Simulation summary

Formula & Symmetry & Functional & u$_{rms}$(Dy) along a at 298 K [Å] & rms vibrational amplitude of Dy in the b direction at 298 K [Å] & rms displacement of Dy along c at 298 K [Å] & u$_{rms}$(Cu) along a at 298 K [Å] & rms vibrational amplitude of Cu in the b direction at 298 K [Å] & rms displacement of Cu along c at 298 K [Å] \\
\hline
CuDyS$_2$ & Pnma & r²SCAN & 0.089 & 0.084 & 0.096 & 0.133 & 0.138 & 0.118 \\